Q: What does GGA-PBEsol give for Pb1 S1 Se1 Sn1 (space group P4/mmm) (same cell size and shape as PbZnSSe)?
A: The mean distance to the nearest neighbour is 2.793 Å and the mean distance from the Sn site to its 6 nearest neighbours is 2.820 Å.

Task: estimate the GGA-PBEsol result for the indium gallium aluminum phosphide In4GaAlP6 (space group Cm) (under +1.12% shear between [001] and [010]).
Answer: mean distance to the nearest neighbour 2.459 Å, shortest distance from Ga to its first shell of neighbours 2.393 Å and longest distance from Ga to its first shell of neighbours 2.398 Å

Task: estimate the rev-vdW-DF2 result for B6 N5 P1 (space group Cm) (-4.5% biaxial (001) strain at constant perpendicular cell length).
Answer: mean distance to the nearest neighbour 1.457 Å, shortest distance from P to its first shell of neighbours 1.906 Å and longest distance from P to its first shell of neighbours 1.920 Å

Task: estimate the GGA-PBEsol result for a sheet of LuLaTe6 (-1.2% biaxial strain in its plane).
Answer: mean distance to the nearest neighbour 3.079 Å, height between the outermost atoms 9.245 Å, shortest distance from Te to its first shell of neighbours 3.009 Å and longest distance from Te to its first shell of neighbours 3.358 Å

Q: What does GGA-PBEsol give for intermetallic Fe2CoNi (space group Pmma) (+3% biaxial (010) strain at constant perpendicular cell length)?
A: The mean distance to the nearest neighbour is 2.504 Å, the shortest distance from Fe to its first shell of neighbours is 2.501 Å and the longest distance from Fe to its first shell of neighbours is 2.569 Å.

Q: What does GGA-PBEsol give for F1 Mn1 N1 (space group Pmn21) (ε = +2% along [001], all other strain components zero)?
A: The mean distance to the nearest neighbour is 1.849 Å, the shortest distance from F to its first shell of neighbours is 1.954 Å and the longest distance from F to its first shell of neighbours is 2.183 Å.

Task: estimate the GGA-PBEsol result for rock-salt yttrium(III) nitride (ε = -4.5% along [110], all other strain components zero).
Answer: mean distance to the nearest neighbour 2.374 Å, shortest distance from N to its first shell of neighbours 2.374 Å and longest distance from N to its first shell of neighbours 2.428 Å

Q: What does DFT-LDA give for Al2 As1 Sb1 (space group R3m) (under +1.5% shear between [1-100] and [0001])?
A: The mean distance to the nearest neighbour is 2.501 Å, the shortest distance from Al to its first shell of neighbours is 2.450 Å and the longest distance from Al to its first shell of neighbours is 2.645 Å.

Q: What does GGA-PBE give for copper indium oxide (space group P3m1) (-2.25% biaxial (0001) strain at constant perpendicular cell length)?
A: The mean distance to the nearest neighbour is 2.058 Å, the shortest distance from Cu to its first shell of neighbours is 1.991 Å and the longest distance from Cu to its first shell of neighbours is 2.209 Å.

Q: What does GGA-PBE give for the platinum palladium iridium silicide PtPdIr2Si4 (space group Pm) (same cell size and shape as PtPdNi2Si4)?
A: The mean distance to the nearest neighbour is 2.381 Å and the mean distance from the Ir site to its 10 nearest neighbours is 2.580 Å.

Task: estimate the GGA-PBE result for BaFe2HfO6 (space group R3) (+2% biaxial strain in the (10-10) plane, other dimensions held).
Answer: mean distance to the nearest neighbour 2.024 Å, shortest distance from O to its first shell of neighbours 1.910 Å and longest distance from O to its first shell of neighbours 2.457 Å

Q: What does GGA-PBE give for the cobalt nickel silicide Co4NiSi10 (space group C2/m) (ε = +1.6% along [001], all other strain components zero)?
A: The mean distance to the nearest neighbour is 2.324 Å, the shortest distance from Si to its first shell of neighbours is 2.312 Å and the longest distance from Si to its first shell of neighbours is 2.762 Å.

Task: estimate the GGA-PBE result for a 2D sheet of In1 Sb1 Se1 Te2.
Answer: mean distance to the nearest neighbour 2.955 Å, height between the outermost atoms 6.846 Å, lattice constant a 4.232 Å and mean distance from the In site to its 6 nearest neighbours 2.954 Å

Q: What does GGA-PBEsol give for the manganese aluminum arsenide Mn2AlAs3 (space group P-6m2) (same cell size and shape as Sc2AlAs3)?
A: The mean distance to the nearest neighbour is 2.679 Å and the mean distance from the Mn site to its 6 nearest neighbours is 2.655 Å.

Q: What does r²SCAN give for the aluminum zirconium carbide Al4Zr2C5 (space group R-3m) (+1.5% biaxial (0001) strain at constant perpendicular cell length)?
A: The mean distance to the nearest neighbour is 2.108 Å, the shortest distance from Al to its first shell of neighbours is 1.942 Å and the longest distance from Al to its first shell of neighbours is 2.156 Å.

Q: What does PBE+D3(BJ) give for Al4 S1 Se3 (space group P3m1) (same cell size and shape as Ga4Se3S)?
A: The mean distance to the nearest neighbour is 2.432 Å and the mean distance from the Al site to its 4 nearest neighbours is 2.464 Å.

Q: What does GGA-PBEsol give for indium(II) selenide (space group Pnnm) (same cell size and shape as InS)?
A: The mean distance to the nearest neighbour is 2.591 Å and the mean distance from the Se site to its 3 nearest neighbours is 2.654 Å.

Task: estimate the r²SCAN result for W3MoO12 (space group P4/mmm) (+1.12% shear strain between [100] and [001]).
Answer: mean distance to the nearest neighbour 1.901 Å, shortest distance from W to its first shell of neighbours 1.902 Å and longest distance from W to its first shell of neighbours 1.907 Å

Task: estimate the GGA-PBE result for intermetallic PdCuPtSn (space group F-43m) (same cell size and shape as AgCuPtSn).
Answer: mean distance to the nearest neighbour 2.796 Å and mean distance from the Pd site to its 8 nearest neighbours 2.796 Å

Task: estimate the GGA-PBE result for Ga2CS (space group R3m) (+2% uniaxial strain along [0001], other dimensions held).
Answer: mean distance to the nearest neighbour 2.092 Å, shortest distance from Ga to its first shell of neighbours 1.979 Å and longest distance from Ga to its first shell of neighbours 2.055 Å

Q: What does GGA-PBEsol give for Mg3 Se1 Te2 (space group Imm2) (ε = +3% along [100], all other strain components zero)?
A: The mean distance to the nearest neighbour is 2.673 Å, the shortest distance from Mg to its first shell of neighbours is 2.594 Å and the longest distance from Mg to its first shell of neighbours is 2.810 Å.

Task: estimate the PBE+D3(BJ) result for Hf2 S3 Se1 (space group Cm) (same cell size and shape as Mo2S3Se).
Answer: mean distance to the nearest neighbour 2.462 Å and mean distance from the Hf site to its 6 nearest neighbours 2.513 Å

Task: estimate the GGA-PBEsol result for a 2D sheet of germanium(II) selenide (both in-plane lattice constants changed by +3%).
Answer: mean distance to the nearest neighbour 2.498 Å, height between the outermost atoms 2.582 Å, shortest distance from Ge to its first shell of neighbours 2.498 Å and longest distance from Ge to its first shell of neighbours 2.684 Å

Task: estimate the GGA-PBE result for Hf2ZrTiO8 (space group P-42m) (+1.6% uniaxial strain along [100], other dimensions held).
Answer: mean distance to the nearest neighbour 2.007 Å, shortest distance from Zr to its first shell of neighbours 2.114 Å and longest distance from Zr to its first shell of neighbours 2.370 Å

Q: What does PBE+D3(BJ) give for Hg3 S2 Te1 (space group C2) (+3.6% biaxial (100) strain at constant perpendicular cell length)?
A: The mean distance to the nearest neighbour is 2.452 Å, the shortest distance from Hg to its first shell of neighbours is 2.375 Å and the longest distance from Hg to its first shell of neighbours is 2.438 Å.

Q: What does GGA-PBEsol give for O3-NaCoO2 (space group R-3m) (+3% uniaxial strain along [1-100], other dimensions held)?
A: The mean distance to the nearest neighbour is 2.031 Å, the shortest distance from Co to its first shell of neighbours is 1.932 Å and the longest distance from Co to its first shell of neighbours is 1.960 Å.

Task: estimate the GGA-PBE result for GaIn3O6 (space group R3) (on the lattice of ScIn3O6).
Answer: mean distance to the nearest neighbour 2.109 Å and mean distance from the Ga site to its 6 nearest neighbours 2.090 Å

Task: estimate the r²SCAN result for wurtzite GaAs (space group P63mc) (+4.5% shear strain between [11-20] and [1-100]).
Answer: mean distance to the nearest neighbour 2.436 Å, shortest distance from As to its first shell of neighbours 2.436 Å and longest distance from As to its first shell of neighbours 2.470 Å

Q: What does DFT-LDA give for Mg2TiSn3O10 (space group Cm) (+2.25% biaxial strain in the (001) plane, other dimensions held)?
A: The mean distance to the nearest neighbour is 1.995 Å, the shortest distance from O to its first shell of neighbours is 1.850 Å and the longest distance from O to its first shell of neighbours is 2.247 Å.

Q: What does GGA-PBEsol give for a 2D sheet of Ga4 In2 S3 Se3 (uniaxially strained by +6% along a shortest lattice vector, transverse dimensions unchanged)?
A: The mean distance to the nearest neighbour is 2.424 Å, the height between the outermost atoms is 4.837 Å and the longest distance from Ga to its first shell of neighbours is 2.606 Å.

Q: What does PBE+D3(BJ) give for the tungsten molybdenum sulfide WMo2S6 (space group P3m1) (ε = +2% along [11-20], all other strain components zero)?
A: The mean distance to the nearest neighbour is 2.400 Å, the shortest distance from W to its first shell of neighbours is 2.404 Å and the longest distance from W to its first shell of neighbours is 2.418 Å.

Q: What does PBE+D3(BJ) give for HfPt2S6 (space group C2/m) (on the lattice of HfPt2Se6)?
A: The mean distance to the nearest neighbour is 2.438 Å and the mean distance from the S site to its 3 nearest neighbours is 2.482 Å.